Computed values

| Compound | Space group | Theory | Remark | Total magnetic moment per atom [Bohr magnetons per atom] |
|---|---|---|---|---|
| Ba$_{4}$In$_{2}$Te$_{2}$Se$_{5}$ | P4/mbm, #127 | DFT (r2SCAN) | - | 0.00 |
| intermetallic ThCu$_{2}$Sn$_{2}$ | P4/nmm, #129 | DFT (r2SCAN) | - | 0.00 |
| AlGeO3 | C2/m | DFT (r2SCAN) | - | 0.00 |
| lanthanum bismuth oxide (LaBi$_{5}$O$_{9}$) | Cm, #8 | r2SCAN+rVV10 | - | 0.00 |
| ordered AlSb$_{0.125}$P$_{0.875}$ | F$\bar{4}$3m, #216 | DFT (r2SCAN) | - | 0.00 |
| rhombohedral Bi2Te3 | R-3m | r2SCAN+rVV10 | - | 0.00 |
| RbIn3O5 | Pnma | r2SCANh | - | 0.00 |
| ordered CuGaTe$_{1.5}$S$_{0.5}$ | C2, #5 | r2SCAN+rVV10 | - | 0.00 |
| yttrium gold oxide (Y$_{3}$AuO) | Cmcm, #63 | r2SCAN+rVV10 | - | 0.00 |
| EuBr$_{2}$ (europium dibromide) | Pnnm, #58 | DFT (r2SCAN) | - | 2.33 |
| intermetallic Y$_{2}$MgNi$_{2}$ | P4/mbm, #127 | DFT (r2SCAN) | - | 0.00 |
| cobalt nickel germanide (Co$_{2}$NiGe$_{2}$) | Pmma, #51 | DFT (r2SCAN) | - | 0.15 |
| TaFe4Ir | F-43m | DFT (r2SCAN) | - | 1.65 |
| HfSnO4 | P2/c | r2SCANh | - | 0.00 |
| NiCu6Zn12 | R-3 | r2SCAN+rVV10 | - | 0.00 |
| ordered TlTe$_{0.75}$Se$_{0.25}$ | I4/mcm, #140 | r2SCAN+rVV10 | - | 0.00 |
| yttrium antimonide (Y$_{4}$Sb$_{3}$) | R$\bar{3}$m, #166 | DFT (LDA) | - | 0.00 |
| rubidium tin hydride (RbSnH) | P2$_{1}$/m, #11 | r2SCAN+rVV10 | - | 0.00 |
| BaAlBO$_{4}$ | R3, #146 | hybrid DFT (HSE06) | - | 0.00 |
| BiIn3S4 | Cc | HSE06+D3 | - | 0.00 |
| intermetallic TiNi$_{6}$Ga | P4/mmm, #123 | DFT (PBEsol) | - | 0.00 |
| intermetallic CoOs$_{3}$ | Pm$\bar{3}$m, #221 | DFT (r2SCAN) | - | 0.00 |
| intermetallic HoPt$_{3}$ | Pm$\bar{3}$m, #221 | DFT (r2SCAN) | 4f moments left out | 0.00 |
| Hg2CdTe3 | Cc | r2SCAN+rVV10 | - | 0.00 |